Computed values

1. N_O in low-density a-InGaZnO$_{4}$ (5.53 g/cm³), original local environment of the O site: 1 Zn at 1.82 Å, 1 Ga at 1.90 Å, 2 In at 2.21 and 2.49 Å: HISS (remark: a learned potential made the glass; not checked against measurements, and a related check on crystals missed; one site in one model) (+1/-1) thermodynamic transition level below the conduction band edge 2.07 eV, (+1/-1) thermodynamic transition level above the valence band edge 1.23 eV
2. a-SiO$_{2}$ (4.1 OH/nm²), bis(ethylcyclopentadienyl)ruthenium adsorbed on a full inhibitor layer of butyl(dimethylamino)dimethylsilane (bound by SiMe2(nBu)(NMe2) + H* → SiC6H15* + C2H7N; 2.1 per nm²), 1.45 nm² periodic slab model: optB88-vdW//r2SCAN+rVV10 (remark: not checked against measurements; one patch of a glass that a learned potential made; the slab has a lower form) energy change on adsorption of the intact molecule (negative if bound) -0.98 eV
3. a-HfO$_{2}$ (6.7 OH/nm²), reaction O-H* + Hf(MeCp)2Me2 → O-Hf(MeCp)2Me* + CH4 (Hf(MeCp)2Me2 = dimethylbis(methylcyclopentadienyl)hafnium) at a full inhibitor layer of butanethiol (bound by BuSH + OH* → C4H9S* + H2O; 3.3 per nm²), supercell area 1.19 nm², p$_{gas}$ = 10 Pa: transition-state theory on optB88-vdW//r2SCAN+rVV10 (remark: not checked against measurements; a surface atom is drawn up, over an unknown barrier; an unconfirmed saddle; one patch of a glass that a learned potential made; with estimated vibrations) log10 of the net turnover frequency in s⁻¹ at 150 °C, neglecting competing reactions -16.2, log10 of the net turnover frequency in s⁻¹ at 250 °C, neglecting competing reactions -13.7, log10 of the net turnover frequency in s⁻¹ at 350 °C, neglecting competing reactions -12.0
4. bare Ru(0001), (cyclopentadienyl)tris(dimethylamido)hafnium adsorbed on a full inhibitor layer of HCOOH (bound by HCOOH → CHO2* + ½ H2; 7.6 per nm²), less one molecule per cell,, 1.57 nm² cell: transition-state theory on rev-vdW-DF2//r2SCAN+rVV10 (remark: not checked against measurements; with estimated vibrations) Arrhenius activation energy E$_{a}$,des for desorption of the intact molecule, T = 250 °C 0.77 eV, log10 k$_{des}$ (k$_{des}$ in s⁻¹) for desorption of the intact molecule at 150 °C 9.9, log10 k$_{des}$ (k$_{des}$ in s⁻¹) for desorption of the intact molecule at 250 °C 11.7, log10 k$_{des}$ (k$_{des}$ in s⁻¹) for desorption of the intact molecule at 350 °C 12.9